Simulation summary

1. aqueous half-reaction [VOCl(OH)(H2O)3]⁺ + e⁻ ⇌ [VOCl(OH)(H2O)2] + H2O: PBE0-D3(BJ)/SMD//B3LYP-D4 with no outer waters and a literature proton hydration energy (remark: the same calculation in ωB97M-V/SMD missed its lab check; the method's mean absolute error on like measurements is 0.38 V) standard reduction potential vs SHE 1.39 V
2. the aqueous half-reaction [CeF3(H2O)5]⁺ + e⁻ ⇌ [CeF3(H2O)3] + 2 H2O: PBE0-D3(BJ)/SMD//B3LYP-D4 with 12 explicit outer waters (remark: the method's mean absolute error on like measurements is 0.19 V) standard reduction potential vs SHE 1.35 V
3. 2H⁺/2e⁻ reduction of [TeO(OH)₅]⁻ to [TeO₂(OH)]⁻ and 3 H₂O in water: r²SCAN-D4/SMD//B3LYP-D4 with no outer waters (remark: the same calculation in ωB97M-V/SMD missed its lab check; the method's mean absolute error on like measurements is 0.26 V) standard reduction potential vs SHE 0.88 V
4. the aqueous half-reaction [CuI(H2O)4]⁺ + e⁻ ⇌ [CuI(H2O)3] + H2O: ωB97M-V/C-PCM//B3LYP-D4 with no outer waters and a literature proton hydration energy (remark: the same calculation in ωB97M-V/SMD missed its lab check) standard reduction potential vs SHE 1.11 V
5. aqueous half-reaction [Co(NH3)6]³⁺ + e⁻ ⇌ [Co(NH3)6]²⁺: r²SCAN-D4/SMD//B3LYP-D4 with 12 explicit outer waters (remark: the method's mean absolute error on like measurements is 0.30 V; a structure keeps a stray imaginary mode) standard reduction potential vs SHE -0.47 V
6. the aqueous half-reaction [Pd(OH)5(H2O)]⁻ + 2 H⁺ + 2 e⁻ ⇌ [Pd(OH)3(H2O)]⁻ + 2 H2O: PBE0-D3(BJ)/SMD//B3LYP-D4 with 12 explicit outer waters (remark: the method's mean absolute error on like measurements is 0.19 V) standard reduction potential vs SHE 1.45 V
7. the aqueous half-reaction [RuF3(OH)2(H2O)]⁻ + H⁺ + e⁻ ⇌ [RuF3(OH)(H2O)2]⁻: ωB97M-V/SMD//B3LYP-D4 with no outer waters (remark: this method missed its lab check; the method's mean absolute error on like measurements is 0.49 V) standard reduction potential vs SHE 0.68 V
8. aqueous half-reaction [MoO3(OH)]⁻ + 2 H2O + e⁻ ⇌ [MoO(OH)5]²⁻: r²SCAN-D4/SMD//B3LYP-D4 with 12 explicit outer waters (remark: the method's mean absolute error on like measurements is 0.30 V) standard reduction potential vs SHE -1.18 V
9. aqueous half-reaction [Au(OH)3(H2O)] + 2 H⁺ + 2 e⁻ ⇌ [Au(OH)(H2O)] + 2 H2O: r²SCAN-D4/SMD//B3LYP-D4 with 12 explicit outer waters (remark: the method's mean absolute error on like measurements is 0.30 V) standard reduction potential vs SHE 0.97 V
10. 2H⁺/2e⁻ reduction of [SbCl(OH)₅]⁻ to [SbCl(OH)₃]⁻ and 2 H₂O in water: DLPNO-CCSD(T)/CBS//B3LYP-D4 plus ωB97M-V/SMD solvation with no outer waters (remark: the same calculation in ωB97M-V/SMD missed its lab check; the method's mean absolute error on like measurements is 0.29 V) standard reduction potential vs SHE 0.61 V
11. aqueous half-reaction [RuO4]⁻ + H2O + H⁺ + e⁻ ⇌ [RuO3(OH)(H2O)]⁻: r²SCAN-D4/SMD//B3LYP-D4 with no outer waters (remark: the same calculation in ωB97M-V/SMD missed its lab check; the method's mean absolute error on like measurements is 0.26 V) standard reduction potential vs SHE 0.63 V
12. aqueous half-reaction [Cu(OH)3(H2O)] + H2O + H⁺ + e⁻ ⇌ [Cu(OH)2(H2O)3]: ωB97M-V/SMD//B3LYP-D4 with 12 explicit outer waters (remark: the method's mean absolute error on like measurements is 0.19 V) standard reduction potential vs SHE 2.41 V
13. reduction half-reaction [VF₂(H₂O)₄]⁺ + e⁻ → [VF₂(H₂O)₄] in water: r²SCAN-D4/SMD//B3LYP-D4 with no outer waters and a literature proton hydration energy (remark: the same calculation in ωB97M-V/SMD missed its lab check; the method's mean absolute error on like measurements is 0.26 V) standard reduction potential vs SHE -1.13 V
14. aqueous half-reaction [RuF3(OH)(H2O)2] + H⁺ + e⁻ ⇌ [RuF3(H2O)3]: ωB97M-V/SMD//B3LYP-D4 with 12 explicit outer waters (remark: the method's mean absolute error on like measurements is 0.19 V) standard reduction potential vs SHE 1.26 V
15. aqueous-phase cathodic half-reaction [MoO(OH)₂(H₂O)₃]⁺ + H⁺ + e⁻ → [Mo(OH)₃(H₂O)₃]⁺: ωB97M-V/SMD//B3LYP-D4 with no outer waters (remark: this method missed its lab check; the method's mean absolute error on like measurements is 0.49 V) standard reduction potential vs SHE -0.08 V
16. aqueous half-reaction [FeF3(H2O)3] + e⁻ ⇌ [FeF3(H2O)3]⁻: ωB97M-V/SMD//B3LYP-D4 with 12 explicit outer waters (remark: the method's mean absolute error on like measurements is 0.19 V) standard reduction potential vs SHE 0.51 V
17. aqueous half-reaction [CrO2F3(OH)]²⁻ + 3 H⁺ + 3 e⁻ ⇌ [CrF3(OH)2(H2O)]²⁻: r²SCAN-D4/SMD//B3LYP-D4 with no outer waters (remark: the same calculation in ωB97M-V/SMD missed its lab check; the method's mean absolute error on like measurements is 0.26 V) standard reduction potential vs SHE 1.06 V
18. the aqueous half-reaction [AuCl(OH)(H2O)2]⁺ + 2 e⁻ ⇌ [AuCl(OH)]⁻ + 2 H2O: ωB97M-V/C-PCM//B3LYP-D4 with no outer waters and a literature proton hydration energy (remark: the same calculation in ωB97M-V/SMD missed its lab check) standard reduction potential vs SHE 1.68 V
19. aqueous half-reaction [Ir(NH3)(H2O)5]⁴⁺ + e⁻ ⇌ [Ir(NH3)(H2O)5]³⁺: ωB97M-V/C-PCM//B3LYP-D4 with no outer waters and a literature proton hydration energy (remark: the same calculation in ωB97M-V/SMD missed its lab check) standard reduction potential vs SHE 4.18 V
20. aqueous half-reaction [MoOCl2(OH)2(H2O)]⁻ + H⁺ + e⁻ ⇌ [MoCl2(OH)3(H2O)]⁻: ωB97M-V/SMD//B3LYP-D4 with no outer waters (remark: this method missed its lab check; the method's mean absolute error on like measurements is 0.49 V) standard reduction potential vs SHE -0.04 V
21. aqueous half-reaction [Ce(OH)4(H2O)2] + H⁺ + e⁻ ⇌ [Ce(OH)3(H2O)3]: r²SCAN-D4/SMD//B3LYP-D4 with no outer waters (remark: the same calculation in ωB97M-V/SMD missed its lab check; the method's mean absolute error on like measurements is 0.26 V; Ce's f orbital was held fixed, which can move it by several kJ/mol) standard reduction potential vs SHE -0.04 V
22. half-reaction [Ge(OH)₃(H₂O)₂]⁺(aq) + 2 e⁻ → [Ge(OH)₃]⁻(aq) + 2 H₂O: DLPNO-CCSD(T)/CBS//B3LYP-D4 plus ωB97M-V/SMD solvation with no outer waters and a literature proton hydration energy (remark: the same calculation in ωB97M-V/SMD missed its lab check; the method's mean absolute error on like measurements is 0.29 V) standard reduction potential vs SHE -0.18 V
23. the aqueous half-reaction [Ge(OH)5]⁻ + 2 H⁺ + 2 e⁻ ⇌ [Ge(OH)3]⁻ + 2 H2O: PBE0-D3(BJ)/SMD//B3LYP-D4 with no outer waters (remark: the same calculation in ωB97M-V/SMD missed its lab check; the method's mean absolute error on like measurements is 0.38 V) standard reduction potential vs SHE -0.11 V
24. aqueous half-reaction [WO2Cl2(H2O)2] + H⁺ + e⁻ ⇌ [WOCl2(OH)(H2O)2]: ωB97M-V/SMD//B3LYP-D4 with no outer waters (remark: this method missed its lab check; the method's mean absolute error on like measurements is 0.49 V) standard reduction potential vs SHE 0.04 V